Calculated properties

| Crystal | Case | Theory | Remark | Result |
|---|---|---|---|---|
| near-interface N dangling bond with two N-Si back bonds in a nitrided-SiO2/Si(110) stack | 0.2 Å deep in the Si from interface 2, EF = Ev(Si), H2-molecule reservoir | HSE | one site in one model; not checked against measurements | formation energy relative to the H-passivated site (q = -1) 2.54 eV |
| P at the Σ7 (321)[-111] symmetric tilt grain boundary in bcc Mo | 0.93 nm² per solute atom | RPBE | only its sign in r2SCAN was checked against measurements | free-surface minus interface segregation energy per solute atom (Rice-Wang, negative = embrittling), with the most stable site on either fracture surface -1.04 eV |
| α-cristobalite SiO2(101) with single silanols (one OH per surface Si) at 4.9 per nm² | reaction O-Si(nPr)(OMe)2* + H → O-Si(nPr)(OMe)* + MeOH (ligand's removal by a hydrogen atom; following O-H* + Si(nPr)(OMe)3 → O-Si(nPr)(OMe)2* + MeOH; the grafted Si is bonded to one O of the surface), surface supercell of 1.63 nm² | transition-state theory on RPBE//r²SCAN+rVV10 | not checked against measurements | log10 of the gas-surface reaction rate in s⁻¹ per free site at a reactant gas pressure of 1 Torr and 100 °C -10.0; log10 of the gas-surface reaction rate in s⁻¹ per free site at a reactant gas pressure of 1 Torr and 200 °C -6.8; log10 of the gas-surface reaction rate in s⁻¹ per free site at a reactant gas pressure of 1 Torr and 300 °C -4.7; log10 of the gas-surface reaction rate in s⁻¹ per free site at a reactant gas pressure of 1 Torr and 400 °C -3.3 |
| hydroxylated wurtzite ZnO(10-10), with 3.0 terminal OH, 3.0 bridging OH and 3.0 H2O per nm² | surface O atom (bonded to 3 Zn; accepting an H bond from O; 1.6 Å below the surface's top heavy atom; one of 4 alike) | r²SCAN+rVV10 | - | length of the shortest oxygen–zinc bond 1.91 angstrom; longest O–Zn bond length 1.93 angstrom; length of the hydrogen bond accepted from oxygen, measured between H and the acceptor 1.68 angstrom |
| Re(0001) bearing 8.6 terrace F per nm² | etch step *ReF5 + *F → ReF6(g) (the Re is an adatom, and takes F from the terrace), cell area 1.05 nm² | r²SCAN+rVV10 | - | transition-state Bader charge of the reacting F atom -0.65 e |
| *Mo(HCl)NCl3 → *MoNCl3 + *HCl on β-Mo2N(001) (Mo/N-terminated) | - | harmonic transition-state theory on optB88-vdW//rev-vdW-DF2 | the same calculation in rev-vdW-DF2 missed its lab check on barriers; only an estimate, as no saddle converged | log10(k1/s⁻¹), forward step, T = 200 °C 10.5; log10(k1/s⁻¹), forward step, T = 300 °C 10.9; log10(k1/s⁻¹), forward step, T = 400 °C 11.1; log₁₀(k_−1/s⁻¹), reverse step, per site with θ = 1 for each reacting adsorbate, T = 300 °C 7.4 |
| clean (110) facet of W | reaction ZrCl4 → ZrCl3* + Cl* at a full inhibitor layer of butanethiol (bound by BuSH → C4H9* + S* + ½ H2; 2.7 per nm²), 1.48 nm² periodic slab, gas held at 10 Pa | transition-state theory on rev-vdW-DF2//r²SCAN+rVV10 | not checked against measurements; from a constrained structure, not a true saddle; the inhibitors move aside, over an unknown barrier; the product can fall back, so it assumes a further step that takes 1 s; the top may be a constrained point on the way into the layer; with estimated vibrations | log10 of the site-normalised net rate (s⁻¹) at 150 °C, parallel reactions not considered -5.5; log10 of the site-normalised net rate (s⁻¹) at 250 °C, parallel reactions not considered -7.1; log10 of the site-normalised net rate (s⁻¹) at 350 °C, parallel reactions not considered -8.1 |
| clean (111) facet of Cu | H2O adsorbed on a full inhibitor layer of 3-hexyne (bound by hexyne → C6H9* + ½ H2; 2.7 per nm²), supercell area of 1.48 nm² | RPBE//r²SCAN+rVV10 | r2SCAN+rVV10 missed its lab check on layers' densities and losses | ΔE_ads for the molecularly adsorbed state (negative = stable) 0.18 eV |
| gas-phase dissociative ionization e⁻ + RhCp(cod) → RhCp⁺ + cod + 2 e⁻ | cod: 1,5-cyclooctadiene | r²SCAN-D4//ωB97X-D3(BJ) | not checked against measurements | thermochemical threshold Eth(0 K) 10.40 eV |
| a free-standing (111) film of 5 cation layers cut from polar orthorhombic (Pca21) ZrO2 | polar axis c, 1×2 cell, with 1 × (OH⁻ added on the positive face and H⁺ added on the negative face) per 92 Å² cell | r²SCAN+rVV10 | not checked against measurements; sensitive to the arrangement of H; the k-mesh can miss a band edge | electron affinity of the P+ face measured from the bulk EC 2.17 eV; depth of the bulk conduction band minimum below the vacuum level of the negative polar face 2.91 eV |
| baddeleyite-type HfO2 | P dopant on a Hf site (PHf), net charge +1, off-centre P in the optimised geometry | HSE | - | P–O distance (5th nearest O among the neighbors of P and of its original site) 2.92 angstrom; P–O bond-stretching force constant (5th closest O atom among the neighbours of P and of its original site) -1.7 eV/Å²; P–O distance (6th nearest O among the neighbors of P and of its original site) 2.98 angstrom; P–O bond-stretching force constant (6th closest O atom among the neighbours of P and of its original site) -1.9 eV/Å²; P–O distance (7th nearest O among the neighbors of P and of its original site) 2.99 angstrom; P–O bond-stretching force constant (7th closest O atom among the neighbours of P and of its original site) -1.4 eV/Å² |
| Ru(0001) with Mg on 1/4 of the lattice sites of the first layer | - | r²SCAN+rVV10 | the slab's magnetism may be an artefact; the added element's arrangement is assumed | work function Φ 4.56 eV |
| underdense amorphous InGaZnO4 of density 4.75 g/cm³ | O atom (neighbours Ga at 1.85 Å (which has 4 O), Zn at 1.91 Å (3 O), Ga at 1.92 Å (3 O); 3.1 Å from the defect) at an O vacancy (charge +1; the missing O was bonded to 1 Ga and 2 Zn; nearest metals Ga at 1.8 Å, Zn at 2.6 Å, Zn at 2.8 Å, In at 3.0 Å and Ga at 3.7 Å) | r²SCAN | a learned potential made the glass; this form is never the stable one in HSE06 | atomic s spin population ρs in the PAW sphere 0.011 electrons; l = 1 projected spin population in the atom's PAW augmentation sphere 0.065 electrons |
| Si–O bond cleavage in Si(OSiH3)3-OSiH3 (a cluster model of SiO2) by HF2⁻ in aqueous solution | plus 3 explicit H2O, etchant conc. 1 M, proceeding associatively | ωB97M-V/SMD//B3LYP-D4 | this method missed its lab check; the change with temperature is unreliable | activation free energy at 80 °C (largest rise from the reactants or any earlier minimum) 66.0 kJ/mol; per-bond log10 TST rate (rate in s⁻¹) for 1 M etchant at T = 80 °C 3.1 |
| Hf0.5Zr0.5O2:Ga (Pca2₁, 6.25% cation-site substitution, 1.56% of O sites vacant for charge balance) | film orientation (111), biaxial strain +1%, alloy model: one Hf15Zr15Ga2O63 SQS, domain state: single, tensor axes: 1 = long axis, 3 = P direction from the fluorite reference | GGA-PBEsol | not checked against measurements | clamped-film piezoelectric coefficient d33,f along the film normal -1.68 pm/V |
| In-Ga-Zn oxide (amorphous, 2:2:1 metal atomic ratio) | Ga atom (bonded to 6 O; 2.42 Å from the defect) at interstitial H (charge -1; as a hydroxyl; nearest metals Ga at 2.4 Å, In at 2.4 Å, Zn at 2.5 Å, Zn at 2.7 Å and In at 3.1 Å) | r²SCAN | not checked against measurements; a learned potential made the glass; metals trap two of the electrons, and in HSE06 such forms are almost never as stable as charge +1; includes a lasting rearrangement of the glass; without the cell's charged background, about 0.2 eV higher per unit of positive charge; with the core hole its sign may differ | ΔEB(Ga 1s, initial state) with respect to the pristine-film Ga average -0.30 eV; initial-state contribution to the Ga 1s binding energy shift, referenced to the same atom with no defect present 0.02 eV |